Computed values

With r²SCAN, we obtain for tetragonal Pt$_{3}$Si in I4/mcm, tetragonal a crystal density of 17.29 g/cm3, an atomisation energy per atom of 5.92 eV per atom and an electronic density of states at the Fermi level N(E$_{F}$) of 0.195 per eV per atom. In experiments on Pt3Si (phase not stated), the density is 17.549 g/cm³ (X-ray). Calculations on orthorhombic Br$_{9}$Nb$_{2}$S$_{4}$Tl$_{5}$ in Immm, orthorhombic with r2SCAN+rVV10 yield a crystal density of 5.96 g/cm3, an energy above the convex hull of competing phases of 4 meV atom⁻¹ and an atomisation energy per atom of 3.53 eV per atom.